Calculated properties

[optB88-vdW] SnSi₂Ge₃ (Imm2), -1% uniaxial strain along [001]: strain energy = 0.624 meV/atom, longitudinal stress in uniaxial tension (+) or compression (−) = -0.817 GPa
[PBE] ordered Hf₀.₅Zr₀.₅O₂ (I4₁/a), +0.8% uniaxial strain along [001]: mean atomic volume = 11.5 Å³ per atom
[PBEsol] CrTiN₂ (P3̄m1): length of lattice vector a = 2.955 Å, lattice parameter c = 14.10 Å, crystallographic density D_x = 5.975 g cm⁻³, average distance from each atom to its closest neighbor = 2.058 Å
[PBE] Sn₂NiPt (P3̄m1): Θ_D (elastic) = 259.7 K
[HSE06] BiCuK₂I₆ (Fm3̄m): computed band gap E_g = 0.98 eV
[TASK] MgPbSe₂ (P3m1), on the lattice of PbCdSe2: computed direct band gap = 2.603 eV
[PBEsol] ordered Hf₀.₂₅Ti₀.₇₅Si (Pm): density of states N(E) averaged over approximately E_F ± 0.2 eV = 0.287 states/eV per atom
[SevenNet-0 (machine-learned potential)] Co₁₂MoNb₃ (P4/mmm), -1% biaxial strain in the (001) plane: mean atomic volume = 12.0 Å³ per atom
[PBEsol] Ti₃N₂P₂ (P2₁/m): mean first-shell distance at the Ti site = 2.008 Å
[PET-OMat-S (machine-learned potential)] Ge₂SnN₄ (R3m) (remark: without LO-TO splitting): highest phonon wavenumber at q = 0 (without LO–TO splitting) = 808 1/cm
[PBEsol] Ti₂ZrBa₃O₉ (P4mm), -2.4% biaxial strain in the (001) plane: (001) out-of-plane strain = 3.746 %
[LDA] PtSn₂ZrSe₈ (C2/m), +3% shear strain between [001] and [010] (remark: doubtful: the gap is so narrow that the bands may be crossed or inverted): computed direct band gap = 0.151 eV
[PBEsol] Pt₂TaY (Amm2): density of states N(E) averaged over approximately E_F ± 0.2 eV = 0.605 states/eV per atom, average Fermi velocity = 3.441 10⁵ m/s
[PBEsol+D4] ordered K₀.₅NaLi₀.₅O (I4mm): harmonic mean of the directional hole effective masses = 2.585 m_e
[PET-OMat-S+D3(BJ) (machine-learned potential)] NbLi₇As₄ (C2/c): incompressibility = 44 GPa
[PBE+D3(BJ)] TaWS2Se2 (P-6m2): density of states N(E) averaged over approximately E_F ± 0.2 eV = 0.439 states/eV per atom
[PBEsol] ordered ZnSe₀.₅Te₀.₅ (R3m): Θ_D (elastic) = 244.7 K
[LDA] barium hydride iodide (BaHI) (P4/nmm): harmonic mean of the directional hole effective masses = 0.651 m_e
[PBE] ordered GaSe₀.₅S₀.₅, nanosheet: conduction-band effective mass = 0.19 m_e
[PBE] V₂Ti₄ZrN₇ (R3m), +1% biaxial strain in the (0001) plane: (0001) out-of-plane strain = -0.769 %
[RPBE] NbTaSe₅ (Cm): computed band gap E_g = 0.00 eV
[PBE] NbZrCSi (R3m): formation enthalpy = -0.59 eV per atom
[rev-vdW-DF2] MoW₂NbS₅Te₃ (Pm), -3% biaxial strain in the (001) plane: mean atomic volume = 20.0 Å³ per atom
[PBEsol] CaTi2SnO6 (Fm-3m) (remark: without LO-TO splitting): highest phonon wavenumber at q = 0 (without LO–TO splitting) = 850 1/cm